With r2SCAN on PBEsol geometries, we obtain for B randomly substituted for Si in CoSi (space group P213) (3.1 per 100 lattice sites, or 6% of the Si sites, begun with parallel moments) (remark: this functional tends to overestimate metals' moments) a DOS at E_F of 0.27 states/(eV atom).
Calculations on the (Ba_Hf–Ba_Hf) defect complex in monoclinic HfO2 (charge 0, on the O site with 3 Hf at 2.04 to 2.14 Å, atom: O with 1 O at 1.46 Å, 2 Hf at 2.04 to 2.64 Å and 2 Ba at 2.59 to 2.65 Å, part of the defect) with PBEsol ΔSCF on r2SCAN geometries (remark: such values missed their lab check) yield an O 1s core-level binding energy shift relative to the average over O sites in the perfect crystal of 2.30 eV.